AM05 gives the (010) surface of Ti2Cu3Al (Cmmm) (12.7 Å film) a net magnetic moment μ of 0.2 Bohr magnetons per atom.

PBEsol+DMFT gives P substituting for C (next to 3 V and 3 Zr) in Zr3VIn2C2 (P3m1) (1 in 8) a largest local d moment surviving at long times in the paramagnet of 0.856 μB and a highest instantaneous on-site magnetic moment of the d electrons of 2.043 μB.

PBEsol gives RbLiCdTe₂ (#119) a C33 of 33.25 GPa, a C44 of 7.51 GPa, a νH of 0.279, a longitudinal acoustic velocity (polycrystalline average) of 2.665 km/s, a vt (polycrystal) of 1.476 km/s and a Debye temperature from elastic wave velocities of 155.6 K.

r2SCAN predicts that a (112̄0) slab of HfZrC (#156) (4.9 Å film) has a ⟨dNN⟩ of 2.162 Å, a geometric slab thickness excluding atomic radii of 3.166 Å and a shortest interatomic distance d_min of 2.120 Å.

r2SCAN predicts that a S dopant on a N site in ThCdNAs (#166) (1 in 8) has a M_tot per cell of 1 μB and a highest spin magnetic moment among all atomic sites of 0.061 μB.

WC gives the (10-10) surface of Co3Pd (P63/mmc) (8.9 Å film) a computed band gap of 0.0 eV.

AM05 predicts that a (110) slab of Ba₂ZnIn (#225) (8.7 Å film) has an average DOS within approximately ±0.2 eV of the Fermi level of 0.834 states/eV per atom.

WC gives a Cd dopant on a Hg site (site 1 of 2) in ordered Hg₀.₇₅Zn₀.₂₅Te (#121) (1 in 12) (remark: doubtful: it includes the strain energy of another functional's geometry) an energy of substitution of -0.5 eV.

PBEsol gives the (11-20) surface of Ga2Al2P3As (P3m1) (5.8 Å film) a CBM depth below vacuum of 4.6 eV.

r2SCAN+D3(BJ) predicts that MnCoO₄ (#12) has a highest spin magnetic moment among all atomic sites of 2.678 μB.

LDA predicts that a Te dopant on a Sb site in Al₇P₄Sb₃ (#146) (1 in 12) has a computed width of the largest electronic gap close to EF of 1.211 eV and a computed highest occupied to lowest unoccupied eigenvalue gap of 0.000 eV.

PBEsol gives a (101) slab of Sr₂Sb₂Te (#139) (4.2 Å film) a surface energy per unit area of 0.4 J m⁻².

r2SCAN+D3(BJ)+SOC gives a neutral Mg-on-Cu antisite in Ba4Mg2RhCu (P-6m2) (32-atom cell) an average DOS within approximately ±0.4 eV of the Fermi level of 0.936 states/eV per atom.

SCAN+rVV10 gives a 2D form of HfTi₂Te₆ (#162) (4 layers) an average DOS within approximately ±0.2 eV of the Fermi level of 0.385 states/eV per atom.

HSE06 predicts that MoCrAs₄ (#8) has a volume of 16 Å³/atom.

r2SCAN predicts that a neutral Ca monovacancy in CaCu₄Si₃ (#123) (32-atom cell) has an average DOS within approximately ±0.4 eV of the Fermi level of 0.382 states/eV per atom.

r2SCAN gives ordered Cd₀.₂₅Zn₀.₇₅S₀.₅Se₀.₅ (#115) a cell parameter a of 3.983 Å and a c of 11.36 Å.

rVV10 predicts that a Cl dopant on an O site (site 4 of 6) in VO₃ (#12) (1 in 24) has an energy of substitution of 2.8 eV.

PBEsol predicts that Fe10SnSi (C2/m) has a net magnetic moment μ of 1.6 Bohr magnetons per atom.

r2SCAN gives a (001) film of Mg3PdIn (about 9 Å thick (on the ordered crystal's own axes), with Al for the outermost In) (remark: doubtful) an average DOS within approximately ±0.2 eV of the Fermi level of 0.523 states/eV per atom.

MS0 predicts that a neutral Zn vacancy (site 2 of 4) in HfZr3Zn8 (P3m1) (36-atom cell) has an average DOS within approximately ±0.4 eV of the Fermi level of 0.933 states/eV per atom.

SCAN+rVV10 predicts that SnPbSeTe (C2) has an enthalpy of formation of -0.4 eV per atom.

HSE12 gives Sn3Sb2As (I4/mmm) a computed band gap of 0.0 eV.

LDA predicts that a (100) slab of Ga₅N₂P₂As (#44) (7.3 Å film) (remark: doubtful: it includes the strain energy of another functional's geometry) has a surface energy per unit area of 1.0 J m⁻².